{"compound": "α-cristobalite SiO2(101) with 4.9 × 10¹⁴ NH2 cm⁻²", "system": "etch step (*O)SiF3 + HF(g) + H2O(g) → *OH + H2O(g) + SiF4(g) (HF breaking the last Si-O back bond, with H2O as the proton's relay; once the site has reacted with 2 HF), cell area 1.63 nm²", "method": "r2SCAN+rVV10", "remark": "the saddle covers only a later part of the step; the surface is metastable, as it has a lower form; charges from the smooth valence density", "Bader charge on the reacting Si in the TS [e]": 3.30, "Bader charge on the reacting F in the TS [e]": -0.85}
{"compound": "cation-codoped polar orthorhombic ZrO2 containing Ca (6.25% of cation sites) and Mo (6.25% of cation sites)", "system": "unstressed, disorder represented by a single Zr28Ca2Mo2O64 quasirandom cell", "method": "r2SCAN+rVV10", "remark": "not checked against measurements; uncertain, as one strain is very soft", "Hill average of the bulk modulus, K_H [GPa]": 181, "shear modulus (Voigt–Reuss–Hill average) [GPa]": 97}
{"compound": "the reaction Ni(tmeda)Cl2* + Si* → Ni(tmeda)Cl* + SiCl* on Ni/Si-terminated NiSi(010) (axes b < a < c)", "system": "tmeda: tetramethylethylenediamine", "method": "harmonic transition-state theory on optB88-vdW//rev-vdW-DF2", "remark": "the same calculation in rev-vdW-DF2 missed its lab check on barriers; only an estimate, as no saddle converged; further bonds break past the saddle", "log10(k_rev/s⁻¹) at 300 °C, per site at unit coverages": 4.7}
{"compound": "a parallel bilayer of GaSe-type AlS on PtS2 sliding from AbC AbbA to AbC BccB stacking", "system": "sites lettered from the bottom, anions in capitals, strained to a common lattice", "method": "rev-vdW-DF2", "remark": "not checked against measurements", "lattice parameter a [angstrom]": 3.556, "change in the vacuum-to-vacuum electric potential difference, top minus bottom [mV]": -135.5, "out-of-plane 2D switchable polarisation (magnitude of ΔP_z/2) [pC/m]": 0.600, "peak interlayer shear stress (out of AbC AbbA stacking) [MPa]": 416}
{"compound": "bare Al(111) facet", "system": "reaction OMe* → H2C=O* + H* (ligand's decomposition on a metal; following MeOH → OMe* + H), 1.10 nm² supercell", "method": "r2SCAN+rVV10", "zero-point correction to the activation barrier [eV]": -0.21, "ΔZPE of reaction [eV]": -0.17}
{"compound": "V_O–NH complex near the m-HfO2(001)/a-SiO2 interface", "system": "2.0 Å deep in a-SiO2, measured from interface 1", "method": "HSE06", "remark": "one site in one model; this method missed its lab check", "A_iso(14N) of the atom with the highest spin population, q = +1 [MHz]": 30.1}
{"compound": "galena (PbS)", "system": "Zr atom occupying a Pb lattice site", "method": "DD-RSH-CAM + a hydrogenic model with r2SCAN's band mass", "remark": "spin-orbit coupling matters here, and is left out; less sure for a partly filled d or f shell; this method missed its lab check", "(+2/+1) CTL above the VBM [eV]": 0.59, "(+2/+1) CTL below the CBM [eV]": 0.00, "(+1/0) CTL above the VBM [eV]": 0.59, "(+1/0) CTL below the CBM [eV]": 0.00}
{"compound": "gas-phase dissociative ionization e⁻ + Si(NMe2)2(OMe) → Si(NMe2)(OMe) + NMe2⁺ (rearranged) + 2 e⁻", "method": "PBE0-D3(BJ)//ωB97X-D3(BJ)", "remark": "not checked against measurements", "thermochemical reaction threshold ΔE(0 K) [eV]": 7.80}
{"compound": "clean (111)-oriented copper surface", "system": "one impact of a neutral 25 eV F atom, normal incidence, impact line 0.71 Å from one top Cu atom and 1.90 Å from another top Cu atom, slab at 0 K", "method": "r2SCAN molecular dynamics", "remark": "not checked against measurements; one trajectory, not a mean", "number of target bonds broken and not re-formed": 0.00}
{"compound": "aqueous [Au(C3H4N2)2(H2O)2]³⁺", "system": "square planar, singlet, ligand bound by 2 ring N, protonated at ring N ×2; ligand, in any protonation state: imidazole", "method": "ωB97M-V/SMD//B3LYP-D4 with no outer waters", "energy of the highest occupied molecular orbital [eV]": -10.035, "energy of the lowest unoccupied molecular orbital (which may be diffuse) [eV]": -2.089, "implicit-solvent free energy of solvation [kJ/mol]": -1683.7, "total dipole moment (COM origin) [D]": 3.95}
{"compound": "Si-site vacancy close to the interface of a Hf0.5Zr0.5O2/SiO2 bilayer on Si(001)", "system": "4-fold Si-coordinated site in Si, 7.2 Å away from interface 1, where the upper Si(001) face meets SiO2", "method": "HSE06", "remark": "one site in one model; a nearby site is lower; a lower state of another sort isn't counted; this method missed its lab check", "vertical charge transition level above the Si VBM (charge +1 → 0) [eV]": 0.43, "reorganization energy in the final charge state, q = +1 → 0 [eV]": 0.19, "configuration coordinate displacement ΔQ for the +1/0 transition [amu^½ Å]": 6.3}
{"compound": "Ru", "space_group": "P6_3/mmc", "system": "ordered alloy with lithium at a site fraction x = 1/16 on the ruthenium sublattice, cell formula Ru15Li, SG P-6m2, charge 0", "method": "PBEsol", "mean lattice parameter ⟨a⟩ (host-cell basis) [angstrom]": 2.687, "mean c lattice constant per host cell [angstrom]": 4.233}
{"compound": "GaN", "system": "Cd atom occupying a Ga lattice site adjacent to a vacant Ga site, M_tot = 3 μ_B at q = -1, M_tot = 2 μ_B at q = -2", "method": "HISS", "remark": "the spin is unsure; the pair isn't bound at some charges; such values missed their lab check", "free-to-bound emission linewidth at 0 K (electron capture in charge state -1) [eV]": 0.44, "emission linewidth at 0 K for hole capture by the -2 charge state [eV]": 0.42}
{"compound": "CH3CH(CH3)OH* → CH3C(CH3)OH* + H* on ethylbenzene-precovered Mo(110) (1.7 molecules/nm²)", "system": "1.75 nm² cell, PhEt: ethylbenzene", "method": "RPBE//rev-vdW-DF2", "remark": "the search may have missed a lower arrangement of the layer; any barrier to entering the layer is left out", "TS energy vs. gas-phase reactant [eV]": 1.55}
{"compound": "zircon (ZrSiO4)", "system": "F atom occupying an O lattice site adjacent to a N atom occupying an O lattice site, charge -1, spin 1/2, about Cs symmetry, nucleus: F with 1 Si at 1.67 Å and 2 Zr at 2.26 to 2.57 Å, part of the defect, 2.26 Å from the atom with the most spin", "method": "DD-PBE0 on HSE06 geometries", "remark": "this charge is never the stable one", "isotropic ¹⁹F hyperfine coupling constant [MHz]": -11.3, "¹⁹F dipolar hyperfine coupling T (A∥ = A_iso + 2T) [MHz]": 16.3, "N↑ − N↓ in the atom's Voronoi cell [electrons]": 0.040}
{"compound": "Ga-Zn-O in the amorphous phase (Ga:Zn at. ratio 5:1)", "system": "O atom (neighbours Ga at 1.81 Å (which has 4 O), Ga at 1.93 Å (5 O), Zn at 1.97 Å (4 O); 2.85 Å from the defect) at an O vacancy (charge +2; the missing O was bonded to 2 Ga and 1 Zn; nearest metals Ga at 1.6 Å, Ga at 2.4 Å, Zn at 2.8 Å, Ga at 3.4 Å and Ga at 3.6 Å), smeared by 1 eV, energy axis anchored to the peak position measured for ZnO", "method": "LAK with a full core hole on r2SCAN geometries", "remark": "such values missed their lab check; a learned potential made the glass", "rising-edge energy at 0.25 Mb in the O K-edge absorption spectrum [eV]": 532.45, "O K-edge XAS intensity-weighted average energy (IWAE, 528–548 eV) [eV]": 538.35, "O K-edge XANES peak energy (peak 1 of 2) [eV]": 534.5, "hν at the 2nd of 2 O K-edge absorption maxima [eV]": 541.3}
{"compound": "amorphous InGaZnO4 with a low mass density of 5.53 g cm⁻³", "system": "H atom (neighbours Zn at 1.58 Å (which has 2 O), Zn at 1.88 Å (4 O); nearest O at 2.47 and 2.62 Å) at an O vacancy with one H 2.3 Å away (charge 0; as H on metal; the missing O was bonded to 1 Ga and 2 Zn; the metals nearest to the vacant site are Ga at 1.6 Å, Zn at 2.0 Å, Zn at 2.7 Å, Ga at 3.0 Å and Ga at 3.7 Å)", "method": "HSE06 on r2SCAN geometries", "remark": "a learned potential made the glass; the structure isn't a minimum in HSE06; it may ionize in a larger cell; this form is never the stable one in HSE06", "site-projected s spin magnetisation (PAW sphere) [electrons]": 0.052}
{"compound": "polar orthorhombic (Pca21) HfO2 with Gd on 6.25% of the cation sites and compensating vacancies on 1.56% of the O sites", "system": "(111) film at -3% biaxial strain, one quasi-random Hf30Gd2O63 cell, uniform polarization reversal with the polar and spacer layers swapping roles", "method": "r2SCAN+rVV10", "remark": "not checked against measurements", "barrier height for polarization switching [meV per formula unit]": 49.8, "energy offset of the reversed-polarization state from the starting state, without dopant migration [meV per formula unit]": 20.0, "P_s along c (ΔP/2) [μC/cm²]": 54.6, "spontaneous polarization in the film thickness direction [μC/cm²]": 32.9}
{"compound": "C", "space_group": "Fd-3m", "system": "Ga on C's site, charge +1, spin 1, about C3v symmetry", "method": "HSE06", "remark": "probably depends on the cell's size", "total spin population on the C atoms [electrons]": 1.86, "total spin population on the Ga atoms [electrons]": 0.14}
{"compound": "phenol adsorbed on bare monoclinic ZrO2(-111)", "system": "coverage 0.75 per nm², reacted: split into C6H5O (on Zr) and H (on O), 1 O-H bond opened", "method": "ωB97M-V//r2SCAN+rVV10", "remark": "other products may be lower", "reaction energy for chemisorption from the gas, with reaction at the surface (negative = exothermic) [eV]": -2.34}
{"compound": "gaseous W(CO)5(N2)", "system": "name: pentacarbonyl(dinitrogen)tungsten", "method": "binary-encounter-Bethe (BEB) theory on G0W0 levels//ωB97X-D3(BJ)", "remark": "not checked against measurements", "total ionisation cross section σ_ion for 10 eV electrons [Å²]": 1.04, "total ionisation cross section σ_ion for 12 eV electrons [Å²]": 2.09, "total ionisation cross section σ_ion for 15 eV electrons [Å²]": 3.48, "total ionisation cross section σ_ion for 20 eV electrons [Å²]": 7.68, "total ionisation cross section σ_ion for 30 eV electrons [Å²]": 15.0, "total ionisation cross section σ_ion for 50 eV electrons [Å²]": 21.6}
{"compound": "O interstitial in amorphous In-Ga-Zn-O (In:Ga:Zn = 3:2:1)", "system": "charge -2, as an oxide ion, with O bonded to Ga at 1.89 Å, Ga at 1.97 Å, In at 2.12 Å", "method": "r2SCAN", "remark": "a learned potential made the glass", "highest local vibrational mode frequency of the defect (harmonic, frozen host) [1/cm]": 555}
{"compound": "wurtzite AlN", "space_group": "P63mc", "system": "Sb on N's site, charge +2, spin 1, about Cs symmetry, nucleus: Sb with 4 Al at 2.44 to 2.56 Å, part of the defect and with the most spin", "method": "HSE06", "f-orbital spin population in the atom's PAW sphere [electrons]": 0.001}
{"compound": "CH3C(O)2CHC(C)O adsorbed on Rh(100)", "method": "rev-vdW-DF2", "sum of net atomic Bader charges over the adsorbate [e]": -1.39, "work function change upon adsorption at one adsorbate per 1.16 nm² [eV]": 0.09, "highest harmonic wavenumber of the adsorbate [1/cm]": 3039}